First-principles data

- Ba$_2$TiS$_3$Se(010) slab (space group Immm), 7.3 Å film: PET-OMat-S (machine-learned potential) surface energy 0.40 J/m²
- PtCuZn$_3$ (space group C2/c): DFT (PBEsol) density of states within about 0.4 eV of the Fermi level 0.291 states/eV per atom
- BeZnGe2As4 (space group I-4): WC mean electron effective mass 0.20 electron masses
- V$_{12}$SnGe$_3$ (space group Pmmm): DFT (PBEsol) density of states within about 0.4 eV of the Fermi level 1.231 states/eV per atom
- Sc$_2$Se$_3$ (space group R-3m), isolated sheet, 2 layers: HSE06+D3 mean distance to the nearest neighbour 2.647 Å, height between the outermost atoms 15.78 Å, mean spacing of the layers 9.546 Å
- Ni$_2$CuAl$_3$ (space group P2$_1$/m), neutral Al-on-Ni antisite defect (Al$_\text{Ni}$) (site 1 of 2), 24-atom cell, from the pure elements: r2SCAN+rVV10 formation energy 2.15 eV
- Na2ThAs2 (space group P-3m1): r2SCAN-L (remark: doubtful: it includes the strain energy of another functional's geometry) formation energy -1.04 eV per atom
- beta-As$_2$Te$_3$ (space group R-3m), P at the As position (P$_\text{As}$), 1 in 14: r2SCAN+D4 (remark: doubtful: it includes the strain energy of another functional's geometry) substitution energy 0.44 eV